[HSEsol] rhombohedral lanthanum aluminate (R-3c), Hf_Al-Sr_La pair, lowest formation energy configuration for each q (remark: rough, as the host's stress is far from linear; the supercell may bias an open shell's anisotropy; not checked against measurements): lowest principal value of the elastic dipole tensor for q = +1, EF = E_VBM (positive = expansive) = 17.6 eV, middle of the three eigenvalues of the elastic dipole P, charge state q = +1, Fermi level pinned at the VBM, P > 0 for expansion = 21.6 eV, P1 in the +1 charge state for EF = Ev (elastic dipole principal values ordered P1 ≥ P2 ≥ P3, positive for dilatation of the crystal) = 24.5 eV
[HSE06] 4H-silicon carbide, Mg_Si-C_i pair, lowest formation energy configuration for each q (remark: not checked against measurements): lowest principal value of the elastic dipole tensor for q = -2, EF = E_VBM (positive = expansive) = 15.4 eV, middle of the three eigenvalues of the elastic dipole P, charge state q = -2, Fermi level pinned at the VBM, P > 0 for expansion = 29.7 eV, P1 in the -2 charge state for EF = Ev (elastic dipole principal values ordered P1 ≥ P2 ≥ P3, positive for dilatation of the crystal) = 34.1 eV
[HSE06] HZO (HfZrO4) (Pc), Sc_Hf-H_i pair, ordered phase of the alloy, minimum-energy defect configuration at each q (remark: not checked against measurements): lowest principal value of the force dipole tensor at defect charge q = 0 (positive when it dilates the crystal) = -0.5 eV, second-largest principal component of the elastic dipole tensor for charge state 0 (positive if the defect expands the lattice) = 2.4 eV, highest principal component of the elastic dipole tensor, P_max (charge state 0, positive for expansion of the host) = 4.8 eV
[HSE06] Si2N2O (Cmc21), Al on Si's site next to a vacancy of N, in its lowest form at each charge (remark: not checked against measurements): lowest principal value of the force dipole tensor at defect charge q = 0 (positive when it dilates the crystal) = -6.4 eV, second-largest principal component of the elastic dipole tensor for charge state 0 (positive if the defect expands the lattice) = 0.4 eV, highest principal component of the elastic dipole tensor, P_max (charge state 0, positive for expansion of the host) = 5.6 eV
[HSE06] diamond cubic Si (Fd-3m), Sb on Si's site next to Se on Si's site, in its lowest form at each charge: lowest principal value of the elastic dipole tensor for q = +1, EF = E_VBM (positive = expansive) = 6.1 eV, middle of the three eigenvalues of the elastic dipole P, charge state q = +1, Fermi level pinned at the VBM, P > 0 for expansion = 6.1 eV, P1 in the +1 charge state for EF = Ev (elastic dipole principal values ordered P1 ≥ P2 ≥ P3, positive for dilatation of the crystal) = 16.3 eV
[r2SCAN] alpha-alumina (R-3c), F_O-Ge_Al pair, lowest formation energy configuration for each q (remark: the pair may not be bound; not checked against measurements): lowest principal value of the elastic dipole tensor for q = +2, EF = E_VBM (positive = expansive) = -0.6 eV, middle of the three eigenvalues of the elastic dipole P, charge state q = +2, Fermi level pinned at the VBM, P > 0 for expansion = 4.3 eV, P1 in the +2 charge state for EF = Ev (elastic dipole principal values ordered P1 ≥ P2 ≥ P3, positive for dilatation of the crystal) = 17.9 eV
[r2SCAN] 3C-gallium phosphide, Ir_Ga, lowest formation energy configuration for each q (remark: not checked against measurements): lowest principal value of the elastic dipole tensor for q = +1, EF = E_VBM (positive = expansive) = -3.5 eV, middle of the three eigenvalues of the elastic dipole P, charge state q = +1, Fermi level pinned at the VBM, P > 0 for expansion = -3.3 eV, P1 in the +1 charge state for EF = Ev (elastic dipole principal values ordered P1 ≥ P2 ≥ P3, positive for dilatation of the crystal) = 2.7 eV
[DD-r²SCAN] rutile tin dioxide (P42/mnm), Zn_Sn-H_i pair, lowest formation energy configuration for each q (remark: the supercell may bias an open shell's anisotropy; not checked against measurements): lowest principal value of the force dipole tensor at defect charge q = 0 (positive when it dilates the crystal) = -2.6 eV, second-largest principal component of the elastic dipole tensor for charge state 0 (positive if the defect expands the lattice) = 2.9 eV, highest principal component of the elastic dipole tensor, P_max (charge state 0, positive for expansion of the host) = 13.6 eV